{"compound": "adsorbate-free GaAs(110)", "system": "reaction Mg(C5H5)2(g) → MgC5H5* + C5H5* (dissociative adsorption; MgC5H5 goes to the Ga atom and C5H5 to the As atom) at two top atoms that face each other across a trough (bare Ga and bare As), periodic surface cell, 1.35 nm²", "method": "r²SCAN+rVV10", "ΔE_ZPE of the barrier from an intermediate [eV]": -0.02, "ΔZPE of the transition state relative to the separated reactants [eV]": -0.02, "change in the pre-reaction adsorption energy on including ZPE [eV]": 0.00, "difference in zero-point energy between the product and the separated reactants (product minus reactants) [eV]": -0.01}
{"compound": "RuAl(110) with 9.0 F per nm² on its terrace", "system": "etch step *RuF3 + *F → RuF4(g) (the Ru is an adatom, and takes F from the terrace), 1.00 nm² cell", "method": "r²SCAN+rVV10", "remark": "a structure isn't fully relaxed; its electronic state is in doubt; other bonds change too; r2SCAN+rVV10's magnetism here may be an artefact; the saddle may be that of another motion", "vibrational zero-point correction to ΔE‡, relative to the first structure on the path [eV]": -0.01}
{"compound": "bare β-Si3N4(0001)", "system": "reaction SiH3* → SiH2* + H* (further dissociation; following SiH3(NiPr2) → SiH3* + NiPr2*; the grafted Si is bonded to one N of the surface), slab area 1.50 nm² per cell", "method": "r²SCAN+rVV10", "ZPVE correction to the barrier [eV]": 0.00, "zero-point correction to the reaction energy [eV]": 0.03}
{"compound": "hydroxylated α-cristobalite SiO2(101) (single silanols, 4.9 OH/nm²)", "system": "reaction O-WF3(OH)2* + H2O → O-WF2(OH)3* + HF (co-reactant's ligand exchange; following O-H* + WF6 → O-WF5* + HF and then O-WF5* + H2O → O-WF4(OH)* + HF and then O-WF4(OH)* + H2O → O-WF3(OH)2* + HF; the grafted W is bonded to one O of the surface), slab area 1.63 nm² per cell", "method": "r²SCAN+rVV10", "ZPE(TS) − ZPE(adsorbed reactants) [eV]": -0.02, "zero-point energy of the transition state relative to that of the isolated reactants [eV]": 0.09, "vibrational zero-point contribution to the adsorption energy ΔE_ads in the pre-reaction complex [eV]": 0.11, "ΔZPVE from isolated reactants to isolated products [eV]": -0.04}
{"compound": "Ge(001)-(2×1):Cl surface, apart from the reacting sites", "system": "reaction C2H2(g) → C2H2* (addition to dangling bonds; one C atom bonds to each site) at the two atoms of one dimer (bare Ge and bare Ge), periodic surface cell, 2.56 nm²", "method": "r²SCAN+rVV10", "difference in zero-point energy between the transition state and the adsorbed state [eV]": -0.02, "ΔZPE of the transition state relative to the separated reactants [eV]": 0.02, "change in the pre-reaction adsorption energy on including ZPE [eV]": 0.03, "difference in zero-point energy between the product and the separated reactants (product minus reactants) [eV]": 0.13}
{"compound": "Si(100)-(2×1), with one H on each dimer atom", "system": "reaction Si-H* + Ni(acac)2 → Si-Ni(acac)* + Hacac (ligand exchange on a hydrogen-ended surface), 1.18 nm² cell", "method": "r²SCAN+rVV10", "remark": "a structure isn't fully relaxed; crowded by its periodic images", "difference in zero-point energy between the transition state and the adsorbed state [eV]": -0.07, "ΔZPE of the transition state relative to the separated reactants [eV]": -0.08}
{"compound": "hydrogen-terminated Ge(001)-2×1 surface", "system": "reaction BCl3(g) + H* → BCl2* + HCl(g) (exchange with a surface group; the two bonds swap partners) at a surface Sn atom next to Ge, periodic surface cell, 2.56 nm²", "method": "r²SCAN+rVV10", "difference in zero-point energy between the transition state and the adsorbed state [eV]": -0.08, "ΔZPE of the transition state relative to the separated reactants [eV]": -0.04, "change in the pre-reaction adsorption energy on including ZPE [eV]": 0.05, "difference in zero-point energy between the separated products and the separated reactants (products minus reactants) [eV]": -0.02}
{"compound": "clean (10-10) surface of AlN", "system": "reaction TiCl4 → TiCl3* + Cl* (dissociative adsorption), periodic surface cell, 0.93 nm²", "method": "r²SCAN+rVV10", "remark": "other bonds change too; the saddle covers only part of the step", "zero point energy correction to the activation barrier from the path's start [eV]": -0.01, "ΔZPE of the transition state relative to the separated reactants [eV]": 0.01}
{"compound": "unpassivated Co(0001) surface", "system": "reaction AlCl3 → AlCl2* + Cl* (dissociative adsorption), periodic surface cell, 0.84 nm²", "method": "r²SCAN+rVV10", "remark": "the saddle covers only a later part of the step; the saddle may be that of another motion", "zero point energy correction to the activation barrier from the path's start [eV]": -0.01, "ΔZPE of the transition state relative to the separated reactants [eV]": 0.00}
{"compound": "α-AlF3(11-20) surface", "system": "ligand transfer F* + Hhfac → hfac* + HF, which hands hfac to a top Al atom (originally bonded to 5 F), 1.39 nm^2 surface supercell", "method": "r²SCAN+rVV10", "ZPVE correction to the activation barrier from the adsorbed state [eV]": -0.06, "zero-point correction to the apparent activation barrier, measured from the separated reactants [eV]": -0.05, "ZPE contribution to the adsorption energy of the unreacted adsorbed state [eV]": 0.01, "reaction ZPE change, ΔZPE_rxn (separated products minus separated reactants) [eV]": -0.09}
{"compound": "otherwise H-terminated GaN(0001)", "system": "reaction N2H4(g) + CH3* → N2H3* + CH4(g) (exchange with a surface group; the molecule's H atom bonds to the surface group's C atom, and the rest of the molecule stays on the surface) at a surface Ga atom, 3/4 ML H, with an H-terminated Ga neighbour, 1.05 nm² supercell", "method": "r²SCAN+rVV10", "difference in zero-point energy between the transition state and the adsorbed state [eV]": -0.18, "ΔZPE of the transition state relative to the separated reactants [eV]": -0.07, "change in the pre-reaction adsorption energy on including ZPE [eV]": 0.12, "difference in zero-point energy between the separated products and the separated reactants (products minus reactants) [eV]": -0.01}
{"compound": "Ta(110) with 3.3×10¹⁴ cm⁻² Br adsorbed on the terrace", "system": "etch step *TaBr2 + *Br → TaBr3(g) (the Ta is an adatom, and takes Br from the terrace), 1.23 nm^2 surface supercell", "method": "r²SCAN+rVV10", "remark": "other bonds change too", "zero-point vibrational energy correction to the activation barrier [eV]": -0.01}